First-principles data

Crystal & Space group & Case & Method & Remark & Energy of formation [eV/atom] \\
\hline
AuAg12In3 & Pmmm & - & r2SCAN meta-GGA & - & -0.05 \\
PtCu$_4$ & R$\bar{3}$m, #166 & - & MS2 & doubtful: it includes the strain energy of another functional's geometry & -0.04 \\
SrInSn & Pnma & - & MACE-MPA-0 (machine-learned potential) & - & -0.50 \\
MoSn$_2$ & P6$_4$22, #181 & - & DFT (PBE) & - & 0.20 \\
TaPtTe$_4$ & P2/m, #10 & - & PET-OMat-S (machine-learned potential) & doubtful: it includes the strain energy of another functional's geometry & -0.22 \\
Fe3AlH & Pm-3m & - & DFT (PBEsol) & - & -0.21 \\
TaNb$_2$C$_3$ & C2/m, #12 & C2/m order with 39% unlike pairs & r2SCAN meta-GGA & - & -0.60 \\
Ba$_2$FeAl$_2$O$_6$ & C2/m, #12 & - & PBE+U & - & -2.74 \\
Sb$_4$STe$_5$ & Pm, #6 & - & PBE+D3(BJ) & - & -0.14 \\
CuAuRe2O8 & I-4 & - & MACE-MPA-0+D3(BJ) (machine-learned potential) & - & -1.24 \\
P$_2$TeSe & R$\bar{3}$m, #166 & - & SevenNet-0 (machine-learned potential) & - & 0.34 \\
Mn$_5$NiSnGe & Amm2, #38 & - & PET-OMat-S (machine-learned potential) & - & 0.00 \\